DFT results

Ru in P6₃/mmc, cleavage along a (0001) plane doped with Al at Ru sites, 7.9 Al per nm² or 1 per 2 primitive cells of the plane, neutral cell, cut between atomic planes 2.13 Å apart; r2SCAN+rVV10 on r2SCAN geometries (remark: not checked against measurements; r2SCAN probably overstates the clean faces' magnetism); change in the rigid work of separation per Al atom (from the pure crystal's) -0.99 eV; peak traction (in rigid separation, estimated at r2SCAN's peak opening) 35.6 GPa; relative change in the peak traction (from the pure crystal's, estimated at r2SCAN's peak opening) -15.3 %
Cu in Fm3̄m, cleavage along a (111) plane doped with Al at Cu sites, 9.04 Al per nm² or 1 per 2 primitive cells of the plane, neutral cell, cut between atomic planes 2.06 Å apart; r2SCAN+rVV10 on r2SCAN geometries (remark: not checked against measurements); change in the rigid work of separation per Al atom (from the pure crystal's) -0.31 eV; peak traction (in rigid separation, estimated at r2SCAN's peak opening) 22.2 GPa; relative change in the peak traction (from the pure crystal's, estimated at r2SCAN's peak opening) -8.0 %